Q: What does r²SCAN+rVV10 give for Fr3Ca2I2Br5 [I4/mmm, tetragonal]?
A: The in-plane (ab) electron effective mass is 0.31 m₀ and the electron m* (∥ c) is 0.33 m₀.